| crystal | space group | case | functional | remark | surface energy σ [J/m^2] |
|---|---|---|---|---|---|
| cubic palladium diselenide(100) surface | Pa-3 | 12.4 Å thin film | GGA-PBE | doubtful: it includes the strain energy of another functional's geometry | 0.09 |
| chalcopyrite InGaP2(110) surface | - | 8.0 Å thin film | GGA-PBE | doubtful: it includes the strain energy of another functional's geometry | 0.64 |
| low-cristobalite gallium phosphate(110) surface | - | 9.9 Å thin film | GGA-PBEsol | - | 0.80 |
| tetragonal CsKH2F4(100) surface | I422 | 11.9 Å thin film | PBE+D3(BJ) | doubtful: it includes the strain energy of another functional's geometry | 0.17 |
| tetragonal TaVWSi6(110) surface | I4mm | 9.0 Å thin film | MACE-MPA-0 (machine-learned potential) | - | 1.73 |
| C14 Laves phase YRe2(10-10) surface | - | 14.1 Å thin film | GGA-PBE | - | 2.00 |
| orthorhombic hafnium oxide(100) surface | Pca21 | 7.9 Å thin film | PET-OMAD-S (machine-learned potential) | doubtful: the cells may differ in a second way, such as a distortion that only some of them made, so their differences needn't come from the stated change | 1.43 |
| monoclinic Na2Bi2S3Te(010) surface | Cm | 4.2 Å thin film | GGA-PBE | - | 0.20 |